DFT results

According to LAK ΔSCF on r2SCAN geometries, an O atom (of a hydroxyl; neighbours Zn at 2.03 Å (which has 4 O), Zn at 2.08 Å (4 O), Zn at 2.10 Å (4 O); H at 0.966 Å; 0.97 Å from the defect) at interstitial H (charge +1; as a hydroxyl; nearest metals Zn at 2.7 Å, Zn at 2.7 Å, Zn at 2.7 Å, Zn at 3.5 Å and In at 3.8 Å) in amorphous InGaZnO4 with a low mass density of 5.24 g cm⁻³ (remark: a learned potential made the glass; without the cell's charged background, about 0.2 eV higher per unit of positive charge) has a core-level O 1s binding-energy shift (relative to its element's mean in the defect-free film) of 1.97 eV.